DFT results

When the band of the bend of GeH bonded to Ge and two Si (2 modes per cell) at the reacting site before the step Br* + H* → HBr(g) (at the two atoms of one dimer (Ge-Br and Ge-H)) on (2×1) Si(001) with H termination everywhere else (cell area 2.4 nm²) is calculated with r²SCAN+rVV10 (remark: not checked against measurements), the infrared intensity (per cell, field normal to the surface) is 0.1 km/mol.
When the band of the skeletal bend at CH bonded to two C and Ru (mixed with the antisymmetric Ru-C stretch of CH bonded to two C and Ru; the lower in wavenumber of 2 such; 2 modes per cell) at the reacting site before the step O-Ru(C5H5)* + HCOOH → O-Ru(O2CH)* + CpH (earlier: RuCp2 binds at O-H and loses Cp as CpH) on α-cristobalite SiO2(101) with 4.9 single silanols per nm² (1.6 nm² cell) is calculated with PBEsol (remark: not checked against measurements), the infrared intensity (per cell, field normal to the surface) is 3.6 km/mol.
When the band of the symmetric Si-N stretch of NH bonded to two Si (mixed with the symmetric Si-C stretch of CH3 bonded to Si; rock of CH3 bonded to Si; one mode per cell) at the reacting site after the step N-H* + SiMe2(NMe2)2 → N-SiMe2(NMe2)* + HNMe2 on NH2/NH-terminated β-Si3N4(0001) (6.0 NH2 nm⁻², 6.0 NH nm⁻²) (cell area 1.5 nm²) is calculated with rev-vdW-DF2 (remark: not checked against measurements; the product may have lower forms; less sure, as it couples to atoms that were held), the infrared intensity (per cell, field normal to the surface) is 2.2 km/mol.
When the band of the antisymmetric W-F stretch of F bonded to W (one mode per cell) at the reacting site before the step WF4* → WF3* + F* (earlier: WF6 dissociates at its bond to F, then the fragment gives F to the face) on clean (0001) surface of ruthenium (cell area 1.0 nm²) is calculated with PBEsol (remark: not checked against measurements), the infrared intensity (per cell, field normal to the surface) is 0.4 km/mol.
We ran PBEsol on the band of the antisymmetric Mo-O stretch of O bonded to three Mo (the lower in wavenumber of 2 such; one mode per cell) at the reacting site after the step OMe* → O* + CH3* (earlier: OMe is adsorbed alone) on clean (110) surface of molybdenum (cell area 1.1 nm²) (remark: not checked against measurements; the product may have lower forms) and found that its infrared intensity (per cell, field normal to the surface) is 0.1 km/mol.
We ran PBEsol on the band of the O-H stretch of hydrogen-bonded OH bonded to three Al (4 modes per cell) at the reacting site before the step O-H* + HfCl4 → O-HfCl3* + HCl on hydroxylated α-Al2O3(1-102), with 4.1 terminal OH and 4.1 bridging OH per nm² (1.2 nm² cell) (remark: not checked against measurements) and found that its infrared intensity (per cell, field normal to the surface) is 720 km/mol.
When the band of the antisymmetric C-H stretch of CH3 bonded to C (mixed with the antisymmetric C-H stretch of CH2 bonded to C and Zn; 3 modes per cell) at the reacting site after the step O-H* + ZnEt2 → O-ZnEt* + C2H6 on amorphous InGaZnO4 surface model (OH coverage = 6.9 nm⁻²) (cell area 1.2 nm²) is calculated with rev-vdW-DF2 (remark: not checked against measurements; one small patch, and a learned potential made the glass; the product may have lower forms), the infrared intensity (per cell, field normal to the surface) is 27 km/mol.